Computed values

L12 Pd$_3$Sn (space group Pm$\bar{3}$m, cubic), +3% isotropic strain within the (110) plane; vdW-DF3-opt1; energy relative to the unstrained structure 22.63 meV atom⁻¹; mean biaxial stress (tension positive) 7.657 GPa